Calculated properties

clean (110) surface of molybdenum, O atom (in C5MoO5; bonded to C, and to 3 Mo of the surface) of the adsorbed product of the step Mo(CO)6 → Mo(CO)5* + CO*, coverage 0.89 × 10¹⁴ cm⁻² by PBEsol ΔSCF on r2SCAN+rVV10 geometries (remark: not checked against measurements; the product may have lower forms) -> core-level O 1s binding-energy shift (relative to O bonded to C in gaseous hexacarbonylmolybdenum, after adding the adsorbate-free surface's work function) -3.09 eV
IGZO (space group P2/m), N-vacancy pair (NO–VO), Ga and Zn ordered in rows, charge -1, on the O site with 2 Ga at 1.88 to 2.15 Å and 2 Zn at 1.97 Å and the O site with 2 Ga at 1.90 Å and 2 Zn at 1.99 to 2.34 Å, atom: O with 2 Ga at 1.85 to 2.29 Å and 2 Zn at 1.93 to 2.03 Å, 2.8 Å from the defect by PBEsol ΔSCF on r2SCAN geometries (remark: such values missed their lab check) -> core-level O 1s binding-energy shift (relative to the same site in the perfect crystal) -0.82 eV, core-level O 1s binding-energy shift (relative to the mean over O's sites in the perfect crystal) -0.72 eV
a-In-Ga-O (cation ratio In:Ga = 1:2), O atom (neighbours Ga at 1.96 Å (which has 5 O), In at 2.11 Å (6 O), In at 2.11 Å (6 O); 3.52 Å from the defect) at an O vacancy holding one H (charge -1; as H on metal; the missing O was bonded to 2 In and 1 Ga; nearest metals Ga at 1.5 Å, In at 2.0 Å, In at 2.4 Å, Ga at 3.0 Å and Ga at 3.4 Å) by LAK ΔSCF on r2SCAN geometries (remark: not checked against measurements; a learned potential made the glass; metals trap two of the electrons, and in HSE06 such forms are almost never as stable as charge +1; without the cell's charged background, about 0.2 eV higher per unit of positive charge) -> core-level O 1s binding-energy shift (relative to its element's mean in the defect-free film) -1.13 eV
a-In–Ga–Zn–O with cation ratio In:Ga:Zn = 5:1:6, O atom (of a hydroxyl; neighbours In at 2.15 Å (which has 5 O), In at 2.20 Å (6 O), Zn at 2.27 Å (5 O); H at 0.973 Å; 0.97 Å from the defect) at interstitial H (charge +1; as a hydroxyl; nearest metals Zn at 2.3 Å, In at 2.4 Å, In at 2.5 Å, Zn at 2.6 Å and In at 3.0 Å) by HSE06 ΔSCF on r2SCAN geometries (remark: a learned potential made the glass; without the cell's charged background, about 0.2 eV higher per unit of positive charge) -> core-level O 1s binding-energy shift (relative to its element's mean in the defect-free film) 1.73 eV